diamond cubic Si (Fd-3m), O on Si's site, in its lowest form at each charge by DD-r²SCAN => charge-state +1 relaxation volume, Fermi level pinned to the valence band edge -4.8 Å^3, charge-state +1 relaxation volume, Fermi level pinned to the conduction band edge -7.5 Å^3, biaxial strain coefficient of the defect formation energy ((001) plane, tensile positive), lowest value over all orientations, charge state +1, Fermi energy at the valence-band edge -17 meV/%, max. slope of formation energy vs. (001) biaxial tensile strain across orientational variants of the defect, q = +1, EF = VBM 147 meV/%, lowest slope of formation energy vs. tensile strain among defect orientations, uniaxial stress along [110], charge +1, Fermi level at the valence band maximum -8 meV/%, max. dE_f/dε over orientations (uniaxial stress ∥ [110], tensile ε > 0, q = +1, EF = E_VBM) 126 meV/%
the gas-phase reaction CH3N(CH3)CHCHN(CH3)CH3 → CH3N(CH3)CCH + HN(CH3)2 by ωB97M(2)//PBE0-D3(BJ) (remark: not checked against measurements) => 298 K enthalpy of reaction 154.8 kJ/mol
aqueous Ge(OH)3-H + F⁻ reaction (Ge–H scission), 3 further explicit waters, etchant at 1 mol/L, associative path by r²SCAN-D4/SMD//B3LYP-D4 (remark: this method missed its lab check) => ΔGPC relative to isolated reactants (T = 25 °C) -12.4 kJ/mol
an isolated pair of neutral Cr and Pt atoms, lowest electronic state found, relative to the separate atoms by scalar-relativistic Hartree-Fock (remark: not checked against measurements) => interatomic potential at 0.7 Å 721.7 eV, interatomic potential at 0.8 Å 412.5 eV, interatomic potential at 0.9 Å 244.6 eV
polar orthorhombic (Pca2_1) ZrO2, Al on 12.5% of cation sites, Ti on 6.25% of cation sites, compensating O vacancies on 3.12% of O sites, stress-free, one quasi-random Zr26Al4Ti2O62 cell, uniform polarization reversal with the polar and spacer layers swapping roles by HSE06 on r²SCAN+rVV10 geometries => calculated band-gap energy (at the transition state) 4.70 eV
AlP (F-43m), Bi on P's site at the intrinsic stacking fault on (111), charge 0 by r²SCAN (VASP) (remark: not checked against measurements; no larger than its uncertainty) => change in the fault energy per 1% of sites (of the P sites, estimated for a dilute random solution) -0.2 mJ/m²
antiparallel-stacked bilayer ZrSe2 (AbC CbA), under a vertical pressure of 4 GPa, sites lettered from the bottom, anions in capitals by DFT-LDA (remark: not checked against measurements) => relative enthalpy H_rel (reference: AbC AcB stacking) 192.28 meV per unit cell, perpendicular distance between facing atomic planes of neighbouring layers 3.071 angstrom
NHN adsorbed on the Mo(321) surface by rev-vdW-DF2 => q_Bader(ads) -1.37 e, work function change upon adsorption at one adsorbate per 1.11 nm² -0.20 eV, harmonic ν_max of the adsorbate 3256 cm^-1
gas-phase reaction Al(acac)I2 → Al(CH3)I2 + CH3C(O)CHCO, acac: acetylacetonate by transition-state theory on ωB97M(2)//PBE0-D3(BJ) with Lindemann falloff (remark: the same calculation in ωB97M-V missed its lab check on main-group rates; the saddle lies below the separated products; a bond opens before this saddle, over an unknown barrier) => common logarithm of an upper bound to k in s⁻¹ at 300 °C, N2 bath gas at 100 Pa -12.4
GaAs, Cl dopant on an As site, charge +2, no free-carrier scattering by PBEsol (partly with r²SCAN force constants) + T-matrix and Boltzmann transport (remark: the same calculation in r2SCAN missed its lab check on dopants that give free carriers; the defect's scattering is probably a little low) => κL at 300 K with 1 × 10¹⁷ defects/cm³ 35.9 W/m-K, 300 K lattice thermal conductivity at a defect density of 1E18 cm-3 35.1 W/m-K, lattice thermal conductivity at 300 K for a defect concentration of 1 × 10¹⁹ cm⁻³ 30.4 W/m-K, lattice thermal conductivity at 300 K for a defect concentration of 1 × 10²⁰ cm⁻³ 18.0 W/m-K, κ_lat(300 K) at a defect concentration of 1×10²¹ cm⁻³ 6.90 W/m-K
amorphous 4:2:3 indium-gallium-zinc oxide, O atom (neighbours Ga at 1.89 Å (which has 4 O), Zn at 1.97 Å (4 O), In at 2.13 Å (5 O), In at 2.21 Å (5 O); 2.91 Å from the defect) at an O vacancy (charge +2; the missing O was bonded to 1 In, 1 Ga and 2 Zn; nearest metals Zn at 2.1 Å, In at 2.5 Å, Ga at 2.6 Å, Zn at 2.7 Å and Zn at 3.5 Å) by r2SCAN meta-GGA (remark: not checked against measurements; a learned potential made the glass; includes a lasting rearrangement of the glass; without the cell's charged background, about 0.2 eV higher per unit of positive charge; with the core hole its sign may differ) => ΔEB(O 1s, initial state) with respect to the pristine-film O average 1.34 eV, O 1s binding energy shift without final-state effects, relative to the same atom in the absence of the defect 1.67 eV
NH2(ads) on HfN(100) with Hf/N termination by rev-vdW-DF2 (remark: the program warned about an electronic state) => q_Bader(ads) -0.66 e, work function change upon adsorption at one adsorbate per 1.03 nm² -0.04 eV, harmonic ν_max of the adsorbate 3413 cm^-1
a single Cu adatom at a B step (with a triangular microfacet) of Ru(0001) by DFT (PBEsol) => energy at the lower step edge relative to the terrace -0.572 eV
an isolated pair of neutral V and Bi atoms, lowest electronic state found, classical scattering by the repulsive part of the potential, by centre-of-mass energy by scalar-relativistic LDA (remark: not checked against measurements) => MTCS at 100 eV 4.94 Å², MTCS at 300 eV 3.06 Å², MTCS at 1000 eV 1.65 Å², MTCS at 3000 eV 0.887 Å²
gaseous WF4Cl2, name: dichlorotetrafluorotungsten by binary-encounter-Bethe (BEB) theory on Hartree-Fock orbitals with an ωB97M-V threshold (remark: not checked against measurements; Hartree-Fock's electronic state may differ from DFT's) => electron-impact ionization rate constant (Maxwellian EEDF, Te = 2 eV) 7.8e-17 m³/s, electron-impact ionization rate constant (Maxwellian EEDF, Te = 3 eV) 9.7e-16 m³/s, electron-impact ionization rate constant (Maxwellian EEDF, Te = 5 eV) 8.9e-15 m³/s, electron-impact ionization rate constant (Maxwellian EEDF, Te = 10 eV) 6.1e-14 m³/s
non-polar orthorhombic Hf0.25Zr0.75O2 (space group Pbcn), stress-free, one quasi-random Zr24Hf8O64 cell by r²SCAN+rVV10 => average QTAIM atomic charge of Hf 2.74 e, average QTAIM atomic charge of Zr 2.70 e, average QTAIM atomic charge of O -1.36 e
hydroxylated monoclinic HfO2(-111), with 2.3 terminal OH and 2.3 bridging OH per nm², band of the O-H stretch of hydrogen-bonded OH bonded to two Hf (one mode per cell) at the reacting site after the step O-H* + HfBr4 → O-HfBr3* + HBr, 1.3 nm² cell by DFT (PBEsol) (remark: such values missed their lab check in r2SCAN+rVV10; the product may have lower forms) => harm. freq. 2543 cm^-1
TiB2 (P6/mmm), Si on B's site by optB86b-vdW on r²SCAN geometries (remark: not checked against measurements; may not be converged with the cell's size) => E_sol(Si), μ_Si = E_bulk(Si), μ_B = E_bulk(B) 3.07 eV
gas-phase dissociation HfH(NMe2) → HfH + NMe2 by r²SCAN-D4//ωB97X-D3(BJ) (remark: not checked against measurements; the spin-orbit correction may lower a closed shell slightly too much) => bond dissociation energy at 0 K 4.00 eV
cubic diamond (C), O–vacancy pair (O_C–V_C), charge -2, spin 1, about Cs symmetry, nucleus: C with 3 C at 1.49 to 1.50 Å, with the most spin by HSE06 hybrid DFT => isotropic ¹³C hyperfine coupling constant 140 MHz, ¹³C anisotropic hyperfine parameter b (A∥ = a + 2b) 29.8 MHz, Voronoi spin population of the atom 0.550 electrons, s-projected spin magnetization within the atom's PAW sphere 0.048 electrons, spin-up minus spin-down p occupation in the atom's PAW sphere 0.328 electrons
polar orthorhombic (Pca2_1) ZrO2, Al on 3.12% of cation sites, Sc on 3.12% of cation sites, compensating O vacancies on 1.56% of O sites, stress-free, one quasi-random Zr30AlScO63 cell, uniform polarization reversal through the tetragonal structure by r²SCAN+rVV10 (remark: this method missed its lab check; real films switch at far lower fields) => ideal coercive field from the steepest point of the switching energy profile, forward 7.7 MV/cm, intrinsic coercive field from the maximum slope of the switching path, backward 5.1 MV/cm
the reaction Ru(Cp)* → Ru* + (Cp)* on Ru/Si-terminated CsCl-type RuSi(110) by harmonic transition-state theory on r²SCAN+rVV10//rev-vdW-DF2 (remark: the same calculation in rev-vdW-DF2 missed its lab check on barriers) => decadic logarithm of the forward rate coefficient in s⁻¹ at 200 °C -7.5, decadic logarithm of the forward rate coefficient in s⁻¹ at 300 °C -4.0, decadic logarithm of the forward rate coefficient in s⁻¹ at 400 °C -1.5, base-10 logarithm of the per-site reverse rate constant in s⁻¹ at 300 °C and unit coverages 10.7
Si dangling bond (backed by two Si and one O) with P in place of the Si near the interface of SiO2 on Si(001), 1.3 Å into the Si from interface 1 by HISS (remark: one site in one model; not checked against measurements) => passivation reaction energy (negative if exothermic) exchanging atoms with black P and Si (Fermi level at mid-gap of Si) -0.45 eV
amorphous 1:3:2 indium-gallium-zinc oxide, In atom (neighbours O at 2.04, 2.07, 2.11, 2.15 and 2.34 Å; nearest metal Ga at 3.25 Å; 5.06 Å from the defect) at an O vacancy (charge +1; the missing O was bonded to 1 In and 2 Zn; nearest metals In at 2.0 Å, Zn at 2.0 Å, Zn at 2.5 Å, In at 3.4 Å and In at 3.4 Å) by HSE06 on r²SCAN geometries (remark: not checked against measurements; a learned potential made the glass; this method's Ga and In couplings were 30 to 70% too small in two measured radicals; the isotropic part lacks core polarization; this form is never the stable one in HSE06) => a_iso(¹¹⁵In) 37.7 MHz, weakest principal hyperfine coupling to the indium-115 nucleus 37.1 MHz, second-strongest principal hyperfine coupling to the indium-115 nucleus 37.4 MHz, largest-magnitude principal value of the ¹¹⁵In hyperfine tensor 38.6 MHz
CH3C(CH)CH2* → CH3CCH* + CH2* on Cu(111) by RPBE//rev-vdW-DF2 (remark: not checked against measurements) => reaction energy for separately adsorbed reactants and products 1.09 eV
initially bare Ge(100), with buckled dimers (p(2×2)), after adsorbing 6.3 Br per nm², 1.28 nm² cell by HSE06//r²SCAN+rVV10 (remark: r2SCAN+rVV10 missed its lab check on level shifts) => change in the vacuum level from the unmodified surface, with potentials aligned deep in the slab 1.17 eV
formation of CH2* and CH* from CH2CH* on the Mo/N-terminated (001) facet of β-phase Mo2N by rev-vdW-DF2 (remark: not checked against measurements) => reaction energy for separately adsorbed reactants and products -0.53 eV
the gas-phase dissociative ionization e⁻ + TiCpF2 → TiCpF⁺ + F + 2 e⁻ by PBE0-D3(BJ)//ωB97X-D3(BJ) (remark: not checked against measurements) => 0 K thermochemical threshold energy 12.42 eV
isolated neutral K–Ta atom pair, lowest electronic state found, relative to the separate atoms by scalar-relativistic ωB97M-V (remark: not checked against measurements; lacks spin-orbit coupling, which matters here) => interatomic potential at 1 Å 145.3 eV, interatomic potential at 1.1 Å 95.49 eV, interatomic potential at 1.2 Å 63.69 eV, interatomic potential at 1.3 Å 42.94 eV, interatomic potential at 1.4 Å 29.13 eV, interatomic potential at 1.5 Å 19.79 eV
SiH2(a) → SiH(a) + H(a) on the Rh(111) facet by r²SCAN+rVV10//rev-vdW-DF2 (remark: not checked against measurements; a bond is so stretched that an adsorbate may be little more than its pieces; the slab's lower magnetic state isn't used) => reaction energy for separately adsorbed reactants and products -0.63 eV
aqueous-phase reaction between HF and SiH2(GeH3)2 forming SiHF(GeH3)2 and H2, undissociated molecules at 1 mol/L in pure water, no explicit solvent by ωB97M-V/SMD//B3LYP-D4 (remark: checked against only a few measurements; the continuum hydrates HF too weakly) => ΔG of reaction (25 °C) -76.9 kJ/mol, electronic energy of reaction -72.6 kJ/mol
Zr2Si (I4/mcm), Cl on Si's site by r2SCAN meta-GGA (remark: not checked against measurements) => formation energy relative to the most stable Cl site in the extreme Zr-rich limit, where a native defect has zero formation energy 0.00 eV, formation energy relative to the most stable Cl site in the extreme Si-rich limit, where a native defect has zero formation energy 0.61 eV, ΔEf relative to the most stable Cl site (midpoint chemical potentials) 0.00 eV